{"compound": "ordered Sc0.25In0.25Al0.5N", "space_group": "P2/m", "system": "-1% equibiaxial strain in (001)", "method": "PBE", "ΔE vs. the undeformed cell [meV/atom]": 3.468, "average of the two in-plane principal stresses (tension taken as positive) [GPa]": -5.247}
{"compound": "Ga3Al3P5As", "space_group": "Pmm2", "method": "PBE", "largest Al–ligand distance in the first coordination shell [Å]": 2.464}
{"compound": "LaMnPS", "space_group": "P4/nmm", "system": "under 8 GPa", "method": "PBEsol", "cell volume per atom [Å³/atom]": 16.9}
{"compound": "CoCu2Ag", "space_group": "P2/m", "method": "PBEsol", "density of states within about 0.2 eV of the Fermi energy [states/eV per atom]": 0.862, "average Fermi velocity [10⁵ m/s]": 2.898, "spin polarisation near the Fermi level [%]": -64.05, "highest spin magnetic moment among all atomic sites [μB]": 1.606}
{"compound": "ZrCl3", "space_group": "P63/mcm", "system": "+1% equibiaxial strain in (11-20)", "method": "PBEsol", "remark": "doubtful", "density of states within about 0.2 eV of the Fermi energy [states/eV per atom]": 0.413}
{"compound": "SnSi7", "space_group": "Pmm2", "method": "PBE", "wavenumber of the lowest-lying optical phonon at the Brillouin zone centre (negative if imaginary) [cm⁻¹]": 79.87}
{"compound": "Li3SbNi2O6", "space_group": "C2/m", "system": "C2/m order with 56% unlike pairs", "method": "HSEsol", "remark": "doubtful: it includes the strain energy of another functional's geometry", "E − E(C2/m order, 67% unlike pairs) [meV/atom]": 47.00}
{"compound": "K4MgCo3F12", "space_group": "C2", "method": "PBE+U", "highest spin magnetic moment among all atomic sites [μB]": 2.800}